formula & symmetry & method & remark & formation energy from the elements [eV/atom] \\
\hline
KLiTa2O6 & R32 & GGA-PBE & - & -2.7 \\
Li$_2$TaSbO$_6$ & R3 & vdW-DF & doubtful: it includes the strain energy of another functional's geometry & -2.2 \\
jacutingaite (Pt$_2$HgSe$_3$) & - & GGA-PBE & doubtful: it includes the strain energy of another functional's geometry & -0.4 \\
Mn$_2$FePd$_9$ & P4/mmm & WC & doubtful: it includes the strain energy of another functional's geometry & -0.2 \\